{"compound": "monoclinic Mo3Se5Te", "space_group": "Cm, no. 8", "system": "nanosheet, thickness of 2 layers", "method": "rev-vdW-DF2", "remark": "doubtful", "electron affinity [eV]": 3.88}
{"compound": "trigonal indium oxide (In2O3)", "space_group": "P3_121, no. 152", "system": "(0001)-oriented surface, d_slab = 4.9 Å", "method": "AM05", "electron affinity [eV]": 5.46, "experiment": "In2O3 (Ia-3): electron affinity = 4.5 eV"}